Simulation summary

GeSi2TaW2 [Amm2]
functional: HSEsol
cell volume per atom: 14.7 Å³/atom